Ca2Pt4InGe3 (No. 115) by DFT (r2SCAN) (remark: metallic, and in good metals electrons carry most of the heat) => bulk over shear modulus 6.12, longitudinal sound speed 3.67 km/s, transverse sound speed 1.34 km/s, mean sound speed 1.53 km/s, Debye temperature 169 K, minimum lattice thermal conductivity 0.49 W/(m K)